Calculated properties

compound  space group  case  theory  remark  principal ¹⁷⁷Hf hyperfine value (smallest in size) [MHz]  principal ¹⁷⁷Hf hyperfine value (middle in size) [MHz]  principal ¹⁷⁷Hf hyperfine value (largest in size) [MHz]
monoclinic HfO2  P21/c  La on Hf's site next to W on Hf's site, charge 0, spin 1/2, about C1 symmetry, nucleus: Hf with 7 O at 2.04 to 2.39 Å, 3.47 Å from the atom with the most spin  HSE06  hardly checked against measurements for such a metal; the isotropic part lacks core polarization  6.16  6.69  8.37